| formula | case | method | remark | defect concentration for a 10% reduction in lattice thermal conductivity at room temperature [cm⁻³] | defect concentration for a 50% reduction in lattice thermal conductivity at room temperature [cm⁻³] |
|---|---|---|---|---|---|
| c-In2O3 | B atom occupying an In lattice site, C2-symmetric In site, q = +3, 1 unpaired electron(s), off-centre B, no free-carrier scattering | PBEsol (partly with r²SCAN force constants) + T-matrix and Boltzmann transport | the same calculation in r2SCAN missed its lab check on dopants that give free carriers; the defect's scattering is probably a little low; leaves out scattering by the defect's spin or reorientation; rough, as an atom is too loosely held to be harmonic | 1.6e+19 | 3e+20 |
| TeZn | Ge atom occupying a Te lattice site, defect charge -2, carrier-phonon scattering not included | PBEsol (partly with r²SCAN force constants) + T-matrix and Boltzmann transport | the same calculation in r2SCAN missed its lab check on dopants that give free carriers; the defect's scattering is probably a little low; the change in the bonds probably reaches beyond the atoms calculated | 3.5e+19 | 4.6e+20 |